{"compound": "ordered W0.5Mo0.5Te2", "space_group": "#8", "method": "PBE+D3(BJ)", "hole eff. mass (directional harmonic avg.) [m_0]": 1.438, "GH [GPa]": 36.07, "E_VRH [GPa]": 86.47, "Poisson's ratio (Voigt–Reuss–Hill average)": 0.199}
{"compound": "CuAlGe2P4", "space_group": "#82", "method": "GGA-PBEsol", "calculated largest gap near EF [eV]": 0.764, "calculated electronic gap between occupied and empty levels [eV]": 0.764}
{"compound": "CaBe2CS", "space_group": "P3m1", "system": "(11-20) surface, 5.1 Å film", "method": "GGA-PBEsol", "ionization energy [eV]": 3.4}
{"compound": "InSn", "space_group": "#12", "system": "(010) slab, slab thickness = 10.2 Å", "method": "GGA-PBEsol", "mean nearest-neighbour distance [Å]": 3.165, "extent of the slab's atomic coordinates along the surface normal [Å]": 7.960, "minimum interatomic distance [Å]": 3.142}
{"compound": "SiGe3N4O2", "space_group": "P1", "method": "GGA-PBE", "me* [m_0]": 0.38}
{"compound": "Ti2CO", "space_group": "#166", "system": "(11-20) slab, slab thickness = 4.5 Å", "method": "GGA-PBEsol", "surface energy per unit area [J/m²]": 3.0}
{"compound": "PtPdZn2", "space_group": "Cmcm", "system": "(001) surface, 4.0 Å film", "method": "LDA+SOC", "remark": "doubtful", "N(E) within ~0.2 eV of EF [states/eV per atom]": 0.359}
{"compound": "CuZn", "space_group": "#166", "system": "(11-20) slab, slab thickness = 7.9 Å", "method": "GGA-PBE", "remark": "doubtful: it includes the strain energy of another functional's geometry", "surface energy per unit area [J/m²]": 1.2}